DFT results

Calculations on monoclinic KRhS2O8 (C2/m) with r²SCAN yield a mean Bader basin volume (K) of 19.9 Å³, a mean Bader basin volume (Rh) of 11.7 Å³, a mean Bader basin volume (S) of 3.6 Å³ and a mean Bader basin volume (O) of 14.8 Å³.